First-principles data

* monoclinic ZrO2 [P21/c], Ca on Zr's site next to Ta on Zr's site, charge -2, spin 1/2, about C1 symmetry, nucleus: Zr with 7 O at 2.07 to 2.27 Å, 3.46 Å from the atom with the most spin: PBEsol on HSE06 geometries (remark: hardly checked against measurements for such a metal; the isotropic part is numerically unsure by about 3 MHz; the isotropic part lacks core polarization) isotropic ⁹¹Zr HFCC -6.91 MHz